Calculations on the (001) surface plane of ZrInSn (Cmcm) (8.3 Å film) with r2SCAN meta-GGA yield an E_surf of 1.2 J/m^2.
Calculations on the (100) surface plane of Pd8Al2Sb (C2/m) (13.2 Å film) with BEEF-vdW (remark: doubtful: it includes the strain energy of another functional's geometry) yield an E_surf of 1.5 J/m^2.